| compound | space group | case | functional | result |
|---|---|---|---|---|
| monoclinic Al₂Ga₃P₅ | Cm, monoclinic | - | PBE0@PBE | theoretical widest gap near the Fermi level 2.827 eV; theoretical gap between filled and empty levels 2.827 eV |
| orthorhombic Al₄PSb₂As | Pmm2, orthorhombic | - | GGA-PBEsol | hole mass (harmonic mean over directions) 0.212 m_e; shear modulus (Hill average) 34.29 GPa; Young's modulus (Hill average) 87.37 GPa; highest zone-centre vibration of the computed cell 385.6 cm⁻¹; energy of mixing from Al4PAs3 and Al4PSb3 in the Pmm2 structure 25.89 meV/atom; Poisson's ratio (Hill average) 0.274 |
| Ga2PN | P-4m2 | - | PET-OMAD-S (machine-learned potential) | energy of mixing from GaN and GaP in the F-43m structure 211.7 meV/atom |
| orthorhombic PdPtSi₂ | Pmn2₁, orthorhombic | (0 1 0) surface, 16.6 Å slab | LDA | density of states within about 0.2 eV of the Fermi level 0.372 states/eV per atom |